{"compound": "wurtzite GaN", "space_group": "P6_3mc, no. 186", "system": "manganese on the gallium site next to a nitrogen vacancy, charge -1, spin 2, about C1 symmetry, nucleus: Mn with 3 N at 2.10 to 2.14 Å, part of the defect and with the most spin", "method": "HSE06", "remark": "not checked against measurements; may be spin-contaminated", "nuclear quadrupole coupling constant of ⁵⁵Mn [MHz]": -31.9, "asymmetry parameter of the electric-field-gradient (EFG) tensor": 0.17}
{"compound": "hafnon (HfSiO4)", "system": "manganese on the hafnium site, charge -1, spin 2, about C2v symmetry, nucleus: Mn with 6 O at 1.97 to 2.22 Å, part of the defect and with the most spin", "method": "PBEsol on HSE06 geometries", "remark": "not checked against measurements", "nuclear quadrupole coupling constant of ⁵⁵Mn [MHz]": 46.7}